Within SevenNet-l3i5 (machine-learned potential), intermetallic Pt₂Pd₃ (I4/mmm) (+0.5% (110) biaxial strain) (remark: without LO-TO splitting) is found to have a maximum zone-center phonon frequency (no LO-TO splitting) of 169 cm-1.

Within HSE06, the barium manganese phosphide BaMnP (P4/nmm) (remark: doubtful: it relaxed to a cell whose proportions differ from the given one's by over 8%) is found to have a mean atomic volume of 29.1 Å3/atom.

Within r2SCAN, the calcium silver gold phosphide Ca₄AgAu₃P₄ (Imm2) is found to have a density of 6.540 g/cm^3, a mean NN distance of 2.690 Å, an a of 4.279 Å, a unit-cell parameter b of 15.77 Å, a unit-cell edge length c of 7.399 Å and an average bond length from Au to its 3 closest atoms of 2.467 Å.

Within HSE06, Ba3 Cl3 P1 (Pm3̄m) is found to have a calculated electronic band gap of 1.65 eV.

Within PBEsol, intermetallic V₃Mo₃Ni₂ (R32) is found to have a softest optical mode frequency at q = 0 (negative if unstable) of 126.7 cm-1.

the zinc carbide Zn₂C (P3̄m1) was studied in PBEsol, where its in-plane ρ_0 × λ (⊥ c) equals 8.971 10⁻¹⁶ Ω m² and its ρ × λ parallel to the c axis equals 11.01 10⁻¹⁶ Ω m².

Within HSE06, Sc3ZnO (Pm-3m) is found to have a K_0 of 107 GPa.

Within PET-OMat-S (machine-learned potential), the lithium cadmium antimonide LiCdSb (P6₃mc) is found to have a formation energy of -0.34 eV atom⁻¹.